According to HSE06 (partly with r²SCAN force constants) + T-matrix and Boltzmann transport, the Be_Ga defect in indium gallium zinc oxide in R3m (ordered approximant, net defect charge +1 e, 1×10²⁶ defects/m³, e-ph scattering omitted) (remark: the same calculation in r2SCAN missed its lab check on dopants that give free carriers; the defect's scattering is probably a little low; the real, disordered material conducts heat much less well) has a lattice thermal conductivity perpendicular to the c axis at 300 K of 20.5 W/mK and a lattice thermal conductivity along the c axis at 300 K of 14.3 W/mK.
According to HSE06 (partly with r²SCAN force constants) + T-matrix and Boltzmann transport, the La_B defect in c-boron nitride (1E20 defects/cc, defect charge +2, free-carrier scattering off) (remark: the same calculation in r2SCAN missed its lab check on dopants that give free carriers; the defect's scattering is probably a little low; from a small supercell, whose images affect the defect strongly) has a lattice thermal conductivity at 300 K with a boundary scattering length of 20 nm of 52.7 W/mK, a lattice thermal conductivity at 300 K with a boundary scattering length of 100 nm of 118 W/mK and a lattice thermal conductivity at 300 K with a boundary scattering length of 1000 nm of 185 W/mK.
At the r²SCAN + T-matrix and Boltzmann transport level, Cd on Si's site in β-Si3N4 in P63/m (charge -2, no free-carrier scattering, averaged over directions) (remark: this method missed its lab check on dopants that give free carriers; the defect's scattering is probably a little low; rough, as it's largely extrapolated to long waves; this method makes the pure crystal's conductivity far too high) shows a lattice part of the thermal conductivity at 300 K with 1 × 10²¹ defects per cm³ of 17.0 W/mK.
At the r²SCAN + T-matrix and Boltzmann transport level, Ir on C's site in 4H-SiC in P63mc (4H polytype, quasi-cubic (k) C site, charge -1, Ir relaxed off the site, no free-carrier scattering, 1e20 defects/cm³, averaged over directions) (remark: this method missed its lab check on dopants that give free carriers; the defect's scattering is probably a little low) shows a κ_lat at 300 K with the defect modeled as a pure force-constant perturbation of 236 W/mK.